Computed values

crystal  system  functional  remark  result
amorphous MoO3 with an OH density of 4.1 nm⁻², as a model of native Mo oxide  reaction O-H* + HfCp(OMe)3 → O-Hf(C5H5)(OMe)2* + MeOH (HfCp(OMe)3 = (cyclopentadienyl)trimethoxohafnium), 1.46 nm² slab cell, gas phase at 10 Pa  transition-state theory on rev-vdW-DF2//r²SCAN+rVV10  this method missed its lab check on sticking probabilities; an upper limit; from a constrained structure, not a true saddle; one patch of a glass that a learned potential made; with estimated vibrations  log10 of the reactive sticking coefficient at 250 °C -0.8
P6₃mc phase of ZnO with 1.39% of its zinc atoms replaced by gallium (5.9×10²⁰ cm⁻³)  periodic neutral impurities, r2SCAN lattice of the undoped host, spin-orbit coupling neglected  TASK on r²SCAN geometries  not checked against measurements  doping shift ΔEv of the lowest-energy component of the split VB edge -0.274 eV; lowest-sublevel spectral weight of the split valence band edge Ev 11 %; ΔE on doping of the 2nd-lowest split VBM level 0.010 eV; spectral weight of the second-lowest VBM-derived level 86 %